Calculated properties

1. tetragonal O$_3$SrTi (space group I4/mcm, #140), Cu-on-Ti substitution (Cu$_\text{Ti}$), charge -1, spin 1, about C1 symmetry, nucleus: Sr with 12 O at 2.67 to 2.87 Å, 3.34 Å from the atom with the most spin, mean of 6 alike: HSE06 (remark: some of the distortion may be the host's own; the isotropic part lacks core polarization) principal ⁸⁷Sr hyperfine value (smallest in size) 0.40 MHz, principal ⁸⁷Sr hyperfine value (middle in size) 0.53 MHz, principal ⁸⁷Sr hyperfine value (largest in size) 0.53 MHz